Calculations on a Sb-on-Sn substitution (site 1 of 2) in Sn₂Si₃Ge₅ (space group Cm) (sublattice concentration 1/6) with DFT-PBE (remark: doubtful) yield a substitution energy of 0.28 eV.
With MACE-MPA-0 (machine-learned potential), we obtain for an In-on-Zn substitution (site 1 of 5) in MgZn₅O₆ (space group Cm) (sublattice concentration 1/15) a substitution energy of 0.69 eV.
Calculations on a Mn-on-Si substitution in Ge₇Si (space group P3m1) (sublattice concentration 1/4) with PW91 (remark: doubtful: it includes the strain energy of another functional's geometry) yield a substitution energy of 1.47 eV.
With r2SCAN+rVV10, we obtain for As substituting for Se (4-fold site) in ZrSe2 (space group P21/c) (1 in 16) (remark: doubtful: it includes the strain energy of another functional's geometry) a substitution energy of 1.97 eV.